Computed values

Crystal, Symmetry, Case, Method, Remark, Result
OH-terminated amorphous SiO2 (4.1 OH nm⁻²), -, "band of the rock of CH3 bonded to Si (mixed with the antisymmetric Si-C stretch of CH3 bonded to Si; the 2nd highest in wavenumber of 3 such; 2 modes per cell) at the reacting site after the step O-H* + SiMe3Cl → O-SiMe3* + HCl, A_cell = 1.5 nm²", rev-vdW-DF2, "such values missed their lab check in r2SCAN+rVV10; one small patch, and a learned potential made the glass; the product may have lower forms", ω_harm (intensity-weighted mean) 744 cm-1
silicon-I, -, "C on a lattice site adjacent to In on a lattice site (C(Si)–In(Si)), charge -1, C3v symmetry, local vibrational mode: the 2nd highest of 2", HSE06 at r2SCAN's lattice, -, "ω_harm (64-site cell, 1 k-point) 552 cm-1"
HfO2, Pca21, "Al on Hf's site next to interstitial H, charge -2, C1 symmetry, local vibrational mode: the 3rd highest of 3", r2SCAN meta-GGA, -, "harm. freq. 1117 cm-1; ω_harm (96-site cell, 1 k-point) 1126 cm-1; ω_harm (defect H → D) 827 cm-1; ¹⁸O-labelled mode wavenumber in the harmonic approximation (label replacing one ¹⁶O at 2.27 Å from the H of the defect) 1115 cm-1"
β-Si3N4(0001) with surface densities of 6.0 nm⁻² for NH2 and 6.0 nm⁻² for NH, -, "band of the N-H stretch of weakly hydrogen-bonded NH2 bonded to Hf and Si (one mode per cell) at the reacting site before the step N-HfCl3* + NH3 → N-HfCl2(NH2)* + HCl (earlier: HfCl4 binds at N-H and loses Cl as HCl), A_cell = 1.5 nm²", DFT (PBEsol), such values missed their lab check in r2SCAN+rVV10, harm. freq. 3163 cm-1
4H-SiC, P63mc, "interstitial C next to interstitial N, 4H polytype, charge +1, Cs symmetry, local vibrational mode: the 4th highest of 5, mainly a stretch of Si-C", r2SCAN meta-GGA, may lie within the host's longitudinal optical band, harm. freq. 976 cm-1; harmonic wavenumber ν̃ with the defect's carbon-12 atom replaced by carbon-13 970 cm-1